Computed values

| Compound | Symmetry | System | Method | Remark | Result |
|---|---|---|---|---|---|
| WCrB | Immm, orthorhombic | neutral vacancy on the chromium sublattice, 30-atom supercell, referenced to the pure elements | PBEsol | - | formation energy 2.84 eV |
| BaInSnH | P3m1, trigonal | - | PBEsol+D3 | doubtful: it includes the strain energy of another functional's geometry | formation energy -0.53 eV per atom |